1. MnCa4O5 (R-3m): r²SCAN+U net spin moment 0.00 μB per atom
2. HoSbTe3 (R-3m): r²SCAN+D4 (remark: 4f moments left out) net spin moment 0.00 μB per atom
3. FeGa (R-3m): r2SCAN meta-GGA net spin moment 1.18 μB per atom
4. BiLiSiO4 (Pnma): r2SCAN meta-GGA net spin moment 0.00 μB per atom